DFT results

formula; space group; functional; D_calc [g/cm3]; mean nearest-neighbour distance [Å]; cell length a [Å]; lattice constant b [Å]; c [Å]; β (conventional cell) [deg]
PtWSe4; P2/m; rev-vdW-DF2; 8.919; 2.542; 5.552; 3.546; 6.573; 91.81